Task: estimate the r²SCAN result for Rb4Pb3P4S15 (space group P1).
Answer: magnetic moment 0.0 μB per atom

Q: What does r²SCAN give for Ba9Pd (space group P2_1/m, No. 11)?
A: The E_f is -0.1 eV per atom.

Q: What does r2SCAN linear response, mean field give for palladium difluoride (space group Pbca, No. 61)?
A: The mean-field Néel temperature T_N from linear-response theory is 514 K.

Task: estimate the r²SCAN result for Pd6BeIn2 (space group P-62m, No. 189).
Answer: shear elastic modulus 35 GPa and E-modulus 98 GPa